Simulation summary

H⁺ fragment ion production via e⁻ + RuH2 → RuH + H⁺ + 2e⁻ in the gas phase was studied in B2GP-PLYP-D3(BJ)//ωB97X-D3(BJ) (remark: not checked against measurements), where its thermodynamic threshold energy at 0 K equals 16.10 eV.

the gas-phase electron-impact dissociative ionization e + TiF4(C2H4) → TiF4⁺ + C2H4 + 2e was studied in B2GP-PLYP-D3(BJ)//ωB97X-D3(BJ) (remark: not checked against measurements), where its thermodynamic threshold energy at 0 K equals 14.56 eV.

the Pd + In system (two neutral atoms in free space) (lowest state identified, spin-unrestricted SCF) was studied in scalar-relativistic r2SCAN, where its expectation value of the total spin-squared operator S² at r = 0.35 Å equals 8.78, its expectation value of the total spin-squared operator S² at r = 0.4 Å equals 3.77, its expectation value of the total spin-squared operator S² at r = 0.45 Å equals 3.76, its expectation value of the total spin-squared operator S² at r = 0.5 Å equals 15.76, its expectation value of the total spin-squared operator S² at r = 0.6 Å equals 0.76 and its expectation value of the total spin-squared operator S² at r = 0.7 Å equals 0.76.

Within ωB97X-D3(BJ), the oxidative addition reaction Ru(CO)4 + SiH2Cl2 → RuH(SiHCl2)(CO)4 in the gas phase is found to have a S(products) − S(reactants) at 298 K and 1 bar of -177.3 J/(mol K) and a zero-point energy correction to the reaction enthalpy of 5.1 kJ/mol.

Within RPBE//rev-vdW-DF2, the elementary step CNH* → CN* + H* on the Si-terminated (011) surface of IrSi (axes b < a < c) (remark: not checked against measurements) is found to have an energy of reaction with all species adsorbed separately of 0.36 eV.

Within harmonic transition-state theory on RPBE//rev-vdW-DF2, the SiH2CH3* fragmentation step giving CH3* + SiH2* on an Ir(111) slab (remark: only an estimate, as no saddle converged; a reactant or product has no intact minimum) is found to have a log10 of the site-normalized backward rate constant in s⁻¹ at unit coverages, 300 °C of 6.7.

the gas-phase reaction CH3CH2OH + Si(OCH3)(OSiH3)3 → CH3OH + Si(OSiH3)3(OCH2CH3) (second reactant: a molecular model of a methoxy group; surface modeled: silica) was studied in ωB97M-V//ωB97X-D3(BJ) (remark: not checked against measurements), where its H(products) − H(reactants) at 298 K equals -1.9 kJ/mol, its reaction free energy ΔG at 100 °C and 1 bar equals 5.6 kJ/mol, its reaction free energy ΔG at 200 °C and 1 bar equals 7.6 kJ/mol, its reaction free energy ΔG at 300 °C and 1 bar equals 9.6 kJ/mol and its reaction free energy ΔG at 400 °C and 1 bar equals 11.7 kJ/mol.

The reaction CHO2* + H2O → HCOOH + OH* at a full inhibitor layer of HCOOH (bound by HCOOH → CHO2* + ½ H2; 6.7 per nm²) on clean (111) surface of copper (A = 1.48 nm², P = 10 Pa) was studied in transition-state theory on rev-vdW-DF2//r2SCAN+rVV10 (remark: r2SCAN+rVV10 missed its lab check on layers' densities and losses; includes a rearrangement of the surface), where its log10 of net reaction events per site per second at 150 °C, disregarding competing reactions equals 2.9, its log10 of net reaction events per site per second at 250 °C, disregarding competing reactions equals 2.6, its log10 of net reaction events per site per second at 350 °C, disregarding competing reactions equals 2.3 and its log10 of net reaction events per site per second at 450 °C, disregarding competing reactions equals 2.1.